## monoclinic La$_{3}$Cu$_{2}$Ga$_{4}$ in C2/m
PET-MAD-S 1.6 (machine-learned potential) results
bulk modulus B$_{0}$: 58 GPa

## trigonal TlPtBiO$_{6}$ in P312, (10-10) in-plane biaxial strain of +0.8%
PBEsol results
density of states N(E) averaged over approximately E$_{F}$ ± 0.2 eV: 0.197 states/eV per atom
E$_{strain}$: 0.757 meV per atom
direction-averaged in-plane stress σ$_{ip}$ (positive for tension): 1.385 GPa